DFT-HSE06 gives substitutional zinc neighboring an interstitial hydrogen atom in Si (charge 0, spin 1/2, about C1 symmetry, nucleus: Si with 3 Si at 2.32 to 2.35 Å and 1 Zn at 2.39 Å, with the most spin) (remark: probably depends on the cell's size; the isotropic part lacks core polarization) a ²⁹Si a$_{iso}$ of -49.9 MHz and a ²⁹Si dipolar hyperfine coupling T (A∥ = a$_{iso}$ + 2T) of -25.5 MHz.